First-principles data

1. product complex of the gas-phase ligand exchange Ni(CH2CHCH2)Cp + GeH4 → NiHCp + GeH3CH2CHCH2, spin-zero state: r2SCAN-D4//ωB97X-D3(BJ) (remark: not checked against measurements) enthalpy at 298 K relative to the separated reactants -7.3 kJ/mol
2. product complex of the gas-phase ligand exchange Cu(dmap)2 + BCl3 → Cu(dmap)Cl + BCl2OCH(CH2N(CH3)2)(CH3), doublet; dmap: 1-dimethylamino-2-propoxide: PBE0-D3(BJ)//ωB97X-D3(BJ) (remark: not checked against measurements) enthalpy at 298 K relative to the separated reactants -209.6 kJ/mol
3. reactant complex of the gas-phase ligand exchange Sc(acac)3 + BH3 → ScH(acac)2 + BH2OC(CH3)(CHC(CH3)(O)), singlet; acac: acetylacetonate: ωB97M-V//ωB97X-D3(BJ) (remark: not checked against measurements) enthalpy at 298 K relative to the separated reactants -70.1 kJ/mol
4. the reactant complex of the gas-phase addition MoO2(acac)2 + N2H4 → MoO(NH2NH)(acac)2(OH), singlet; acac: acetylacetonate: PW6B95-D3(BJ)//ωB97X-D3(BJ) (remark: not checked against measurements) enthalpy at 298 K relative to the separated reactants -32.5 kJ/mol